DFT results

## InGaZnO4 (amorphous, low density, 4.75 g/cm³), Zn atom (bonded to 4 O; to 3 O without the defect; 3.87 Å from the defect) at an O vacancy (charge +2; the missing O was bonded to 3 In; nearest metals In at 2.3 Å, In at 2.5 Å, In at 2.7 Å, Ga at 3.2 Å and Ga at 3.6 Å)
HSE06 on r2SCAN geometries results
remark: such values missed their lab check; a learned potential made the glass
quadrupole coupling C_Q of ⁶⁷Zn: -30.4 MHz

## β-Si3N4(0001) surface with 6.0 NH2 and 6.0 NH groups per nm², O atom (in C8H8O2Ru; bonded to C; one of 2 alike) of the adsorbed product of the step Ru(chd)(CO)3 → Ru(chd)(CO)2* + CO (chd = 1,3-cyclohexadiene), surface concentration Γ = 0.67 nm⁻²
HSE06 ΔSCF on r2SCAN+rVV10 geometries results
remark: its lab check passed, but had no case like this; the product may have lower forms
core-level O 1s binding energy (from the vacuum level of the adsorbate-free surface, calibrated to one measured line): 536.82 eV

## bare NiAl(110), O atom (in CO; bonded to C) of reacted Cr(CO)6 (split into C5CrO5 (on Al and Ni) and CO (on Ni)), coverage 1.08 per nm²
r2SCAN on r2SCAN+rVV10 geometries results
remark: other products may be lower
Bader charge of O (ground state): -1.12 e
Bader charge of O (with the core hole, counting its charge): -0.71 e
adsorbate's gain of Bader electrons with the core hole (which overstates the charge transfer): 1.04

## Si3H8 adsorbed on Si-terminated PtSi(011) (axes b < a < c)
rev-vdW-DF2 results
remark: this method missed its lab check on binding energies
harmonic free energy of adsorption at 10 Pa (200 °C): 0.74 eV
harmonic free energy of adsorption at 10 Pa (300 °C): 0.98 eV
harmonic free energy of adsorption at 10 Pa (400 °C): 1.22 eV

## Mo1 Si2 (space group I4/mmm), Al diffusion via vacancies, Si sublattice, paired with V_Si, rich limits at the elemental references or the onset of spontaneous vacancy formation, other compounds not considered
PBEsol on r2SCAN geometries results
remark: the same calculation in r2SCAN missed its lab check; may not be converged with the cell's size; diffusion in real samples may be far faster
activation energy of diffusion with equilibrium vacancies (Mo-rich): 2.41 eV
activation energy of diffusion with equilibrium vacancies (Si-rich): 3.32 eV

## reaction RuH(PF3)3* → RuH(PF3)2* + PF3* on Ru/Si-terminated CsCl-type RuSi(110)
RPBE//rev-vdW-DF2 results
remark: this method puts whole depositions too far uphill
reaction energy (each species adsorbed separately): -0.16 eV

## two-atom system of uncharged Ar and Hg in free space, lowest-energy state found, zero impact parameter, as a function of c.m. collision energy
scalar-relativistic Hartree-Fock results
remark: not checked against measurements
distance of closest approach (at 1 eV): 2.607 Å
distance of closest approach (at 3 eV): 2.198 Å
distance of closest approach (at 10 eV): 1.788 Å
distance of closest approach (at 30 eV): 1.456 Å
distance of closest approach (at 100 eV): 1.126 Å
distance of closest approach (at 300 eV): 0.866 Å

## Ta,N-codoped t-ZrO2 (P42/nmc) with 6.25% Ta on the cation sublattice and 3.12% N on the anion sublattice, zero external stress, random alloy modelled by one Zr30Ta2O62N2 SQS
hybrid DFT (HSE06) results
remark: the same calculation in r2SCAN+rVV10 missed its lab check
mean static permittivity (at fixed strain): 49.1
lowest principal static permittivity (at fixed strain): 19.4
middle principal static permittivity (at fixed strain): 60.8
highest principal static permittivity (at fixed strain): 67.1

## the reactant complex of the gas-phase protolysis Ru(EtCp)(dmpd) + HCl → Ru(dmpd)Cl + EtCpH, singlet; EtCpH: 1-ethylcyclopentadiene, dmpd: 2,4-dimethylpentadienyl
r2SCAN-D4//ωB97X-D3(BJ) results
remark: not checked against measurements
enthalpy at 298 K relative to the separated reactants: -34.1 kJ/mol

## substitutional N on the O site in amorphous Ga-Zn-O (Ga:Zn = 5:1), O site, d(Ga–O) = 1.83, 1.86, 1.93 Å in the defect-free cell, E_F = E_CBM, chemical potentials from ½N2 and ½O2
DD-PBE0 results
remark: a learned potential made the glass; not checked against measurements, and a related check on crystals missed; one site in one model; includes a lasting rearrangement of the glass
formation energy (charge -1): 2.50 eV

## aqueous oxidation of the Si-C bond of Si(OH)3-CH3 (a cluster model of a low-k organosilicate) by HO2⁻, with 3 extra water molecules treated explicitly, 1 mol L⁻¹ etchant, oxidation via a multistep mechanism
ωB97M-V/C-PCM//B3LYP-D4 results
remark: this method missed its lab check; the change with temperature is unreliable; probably too high, as this functional overestimates saddles with a long O-O bond
log10 of the Eyring rate per bond in s⁻¹ (80 °C, 1 mol/L of etchant): -6.0

## rutile TiO2 supercell (8 formula units) containing 2 interstitial H plus 1 Be substituting for Ti, most stable configuration found, fully relaxed cell, P1 symmetry
r2SCAN+rVV10 results
remark: not checked against measurements; the rutile cell is partly reconstructed
share of O in the valence band edge: 0.97
share of Ti in the conduction band edge: 0.92
share of O in the conduction band edge: 0.08

## a-InGaZnO (In:Ga:Zn = 10:1:1), O atom (of those within 4 Å) whose 1s level changes most at interstitial H (charge -1)
LAK on r2SCAN geometries results
remark: such values missed their lab check; a learned potential made the glass; some sites include a lasting rearrangement of the glass; most sites probably have a lower form
size of the quadrupole coupling C_Q of ¹⁷O (mean over 15 sites): 3.16 MHz
size of the quadrupole coupling C_Q of ¹⁷O (lowest of 15 sites): 1.33 MHz
size of the quadrupole coupling C_Q of ¹⁷O (highest of 15 sites): 5.10 MHz
scatter (1σ) of the size of the quadrupole coupling C_Q of ¹⁷O (over 15 sites): 1.17 MHz
size of the quadrupole coupling C_Q of ¹⁷O (mean over the 6 sites where it's bonded to 3 In): 3.91 MHz
size of the quadrupole coupling C_Q of ¹⁷O (mean over the 4 sites where it's bonded to 3 In and 1 Ga): 2.80 MHz

## wurtzite GaN with Sr on 25% of the cation sites and Sn on 25% of the cation sites, stress-free, one quasi-random Ga24Sr12Sn12N48 cell
r2SCAN+rVV10 results
mean Bader charge of Ga: 1.61 e
mean Bader charge of Sr: 1.45 e
mean Bader charge of Sn: 1.94 e
mean Bader charge of N: -1.66 e

## the gas-phase ion-pair formation e⁻ + InMe2(SiCl3) → InMe(SiCl3)⁺ + CH3⁻ + e⁻
r2SCAN-D4//ωB97X-D3(BJ) results
remark: not checked against measurements
thermochemical threshold energy at 0 K: 8.90 eV

## the gas-phase dissociation GeMe3(OSiH3) → GeMe3 + SiH3O
r2SCAN-D4//ωB97X-D3(BJ) results
remark: not checked against measurements
bond dissociation energy at 0 K: 4.58 eV

## model SiOCH: methylated a-SiO2, 2.8 Si-CH3 nm⁻², 1.4 OH nm⁻², reaction Mo(MeCp)(CO)2(NO) → Mo(MeCp)(CO)(NO)* + CO (Mo(MeCp)(CO)2(NO) = dicarbonyl(methylcyclopentadienyl)(nitrosyl)molybdenum), 1.45 nm² surface unit cell
optB88-vdW//r2SCAN+rVV10 results
remark: not checked against measurements; one patch of a glass that a learned potential made; the slab may have a lower form
reaction energy (from the separated reactants to the separated products): 1.05 eV

## B_Zr in ZrSi2(021) (Si-terminated, site depth 4.3 Å), axes c < a < b, B relaxes off the site
r2SCAN+rVV10 on rescaled rev-vdW-DF2 geometries results
remark: the same calculation in rev-vdW-DF2 missed its lab check on pure metals; metastable, as a structure with a displaced host atom lies lower; reference state: a host atom moved far off its site; reference state: metastable, as the impurity lies lower away from the site
segregation energy (from the like site 4.6 Å deep, negative if this site is favored): -0.40 eV

## the reaction AlClI* → AlI* + Cl* on Al/Co-terminated CoAl(110)
optB88-vdW//rev-vdW-DF2 results
remark: this method puts whole depositions too far uphill; a bond is so stretched that an adsorbate may be little more than its pieces
reaction energy (each species adsorbed separately): 0.47 eV

## 4H-SiC, As–O complex (As_Si–O_C), 4H phase, S = 1/2 center at the C h site and Si k site, net charge +2 e, local symmetry close to Cs
hybrid DFT (HSE06) results
net spin on all the As atoms: 0.47 electrons
net spin on all the C atoms: 0.30 electrons
net spin on all the O atoms: 0.11 electrons
net spin on all the Si atoms: 0.12 electrons

## F on O's site in amorphous In-Ga-Zn oxide (In:Ga:Zn = 5:1:3), at an O site originally bonded to In at 2.07 Å, Zn at 2.15 Å, In at 2.23 Å, In at 2.34 Å
hybrid DFT (HSE06) results
remark: a learned potential made the glass; not checked against measurements; one site in one model; may include the glass's own relaxation; includes a lasting rearrangement of the glass
transition level below conduction band (+1/-1): -1.04 eV

## gaseous Mo(acac), name: (acetylacetonato)molybdenum
binary-encounter-Bethe (BEB) theory on Hartree-Fock orbitals with an ωB97M-V threshold results
remark: not checked against measurements; Hartree-Fock's electronic state may differ from DFT's; a ground state's spin is unsure
total electron-impact ionization cross section at 8 eV: 0.946 Å²
total electron-impact ionization cross section at 10 eV: 1.67 Å²
total electron-impact ionization cross section at 12 eV: 2.67 Å²
total electron-impact ionization cross section at 15 eV: 4.28 Å²
total electron-impact ionization cross section at 20 eV: 7.75 Å²
total electron-impact ionization cross section at 30 eV: 13.1 Å²

## extra Ru atom in OSG (SiCOH) with a CH3:Si ratio of 1:3, most stable site in each amorphous cell, cell-averaged
PBEsol on r2SCAN geometries results
remark: not checked against measurements; the glass is a bond-switching model; this method may prefer other sites
transition level above valence band (+2/0): 1.40 eV
transition level above valence band (0/-1): 4.54 eV

## wz-GaN with a cation-site La concentration of 25%, zero external stress, random alloy modelled by one Ga36La12N48 SQS
r2SCAN+rVV10 results
density: 6.288 g/cm³
effective polar phonon frequency (perpendicular to c): 414 cm-1
effective polar phonon frequency (along c): 376 cm-1

## the reaction Ta(CH3C(CH2)(CH3)N)* → Ta* + CH3C(CH2)(CH3)N* on Si-terminated TaSi2(10-12)
r2SCAN+rVV10//rev-vdW-DF2 results
remark: the same calculation in rev-vdW-DF2 missed its lab check; the saddle has no imaginary mode on a rigid slab; the surface itself rearranges
activation barrier from the adsorbed reactant: 1.75 eV

## fluorinated anatase TiO2(101), with 5.2 terminal F and 5.2 bridging F per nm², etch step *TiF2 + HCl(g) → *TiF2-Cl + H (on 1 F) (HCl splitting its H-Cl bond), 1.16 nm² cell
HSE06-D3(BJ)//r2SCAN+rVV10 results
remark: not checked against measurements; other bonds change too; the product isn't quite the equation's
reaction energy (from the separated reactants to the product): -0.03 eV

## wurtzite AlN with Ca on 16.7% of the cation sites and Zr on 16.7% of the cation sites, (0001) film at +1% biaxial strain, one quasi-random Al32Ca8Zr8N48 cell
DFT (LDA) results
remark: not checked against measurements
longitudinal sound speed along c at open circuit: 7.87 km/s

## N_O defect in a-In-Ga-Zn-O with a cation ratio of In:Ga:Zn = 1:4:1, average over sites
DFT (r2SCAN) results
remark: a learned potential made the glass; not checked against measurements, and a related check on crystals missed; a single hole may be bound too weakly
transition level below conduction band (+1/0): 1.04 eV
transition level below conduction band (0/-1): 0.73 eV
transition level above valence band (+1/0): 0.77 eV
transition level above valence band (0/-1): 1.08 eV

## Au (space group Fm-3m), H trapped at a vacancy, H coordinated by 3 Au
DFT (r2SCAN) results
Bader charge of H: -0.01 e
Bader volume of H: 4.0 Å³

## gaseous Zn(SiMe3)⁻, anion of: (trimethylsilyl)zinc
ωB97M-V//ωB97X-D3(BJ) results
ground-state spin multiplicity: 1

## (OH + H)/Ge(100)-(2×1) with one pair on every dimer and all pairs oriented alike along the row, band of the torsion of CH3 bonded to N (mixed with the skeletal bend at Hf bonded to three N and O; 2 modes per cell) at the reacting site after the step O-H* + Hf(NMe2)4 → O-Hf(NMe2)3* + HNMe2, 1.3 nm² supercell
DFT (PBEsol) results
remark: not checked against measurements; the product may have lower forms; rough, from few k-points
infrared intensity (per cell, summed over both in-plane directions): 42 km/mol

## indium gallium oxide (amorphous, 1 In per 2 Ga), In atom (bonded to 5 O and 1 H; to 5 O without the defect; 2.10 Å from the defect) at an O vacancy holding one H (charge -1; as H on metal; the missing O was bonded to 4 In; nearest metals In at 2.0 Å, In at 2.1 Å, In at 2.2 Å, In at 2.8 Å and Ga at 3.3 Å)
DFT (r2SCAN) results
remark: not checked against measurements; a learned potential made the glass; metals trap two of the electrons, and in HSE06 such forms are almost never as stable as charge +1; without the cell's charged background, about 0.2 eV higher per unit of positive charge; with the core hole its sign may differ
initial-state In 1s binding-energy shift (relative to its element's mean in the defect-free film): -0.23 eV
initial-state In 1s binding-energy shift (relative to the same atom without the defect): -0.04 eV